First-principles data

* ScZr₄N₆ (C2/m, No. 12), neutral N-site vacancy (VN), N-rich conditions: r2SCAN formation energy E_f 3.75 eV
* Hf₂InN (P6₃/mmc, No. 194), neutral N-site vacancy (VN), N-rich conditions: r2SCAN formation energy E_f 4.34 eV
* ScTi2TaRu4 (P4/mmm), neutral Ta vacancy, Ta-rich: r2SCAN formation energy E_f 3.79 eV
* calcium tantalum oxynitride (CaTaO₂N) (Pmc2₁, No. 26), neutral N-site vacancy (VN), N-rich conditions: r2SCAN formation energy E_f 4.15 eV
* Ag₃PTe₄ (Pmn2₁, No. 31), neutral Ag-site vacancy (VAg), Ag-rich conditions: r2SCAN formation energy E_f 0.12 eV
* SmTh₃N₄ (R3̄m, No. 166), neutral N-site vacancy (VN), N-rich conditions: r2SCAN formation energy E_f 4.24 eV
* PdInSb (P4₂/mmc, No. 131), neutral Sb-site vacancy (VSb), Sb-rich conditions: r2SCAN formation energy E_f 0.82 eV
* Ti₆Rh₇Al₁₆ (Fm3̄m, No. 225), neutral Al-site vacancy (VAl), Al-rich conditions: r2SCAN formation energy E_f 2.43 eV
* Sr₂NiScPO₃ (P4/nmm, No. 129), neutral O-site vacancy (VO), O-rich conditions: PBEsol formation energy E_f 5.74 eV
* wurtzite-derived Zn₃WN₄, neutral N-site vacancy (VN), N-rich conditions: r2SCANh formation energy E_f 3.40 eV
* CaSn₂O₄ (Imma, No. 74), neutral Sn-site vacancy (VSn), Sn-rich conditions: r2SCAN formation energy E_f 0.82 eV
* ScInS₃ (Cmc2₁, No. 36), neutral In-site vacancy (VIn), In-rich conditions: r2SCAN+rVV10 formation energy E_f 4.62 eV
* CaPtGa₂ (Cmcm, No. 63), neutral Ga-site vacancy (VGa), Ga-rich conditions: r2SCAN formation energy E_f 1.59 eV
* Ba₂Cu₂HfS₅ (C2/m, No. 12), neutral Hf-site vacancy (VHf), Hf-rich conditions: r2SCAN formation energy E_f 6.07 eV
* monoclinic vanadium trioxide, neutral vanadium-site vacancy (v(V)), V-rich conditions: r2SCAN+U formation energy E_f 4.00 eV
* Pb₂HfTiO₆ (I4mm, No. 107), neutral O-site vacancy (VO), O-rich conditions: r2SCAN+U formation energy E_f 5.42 eV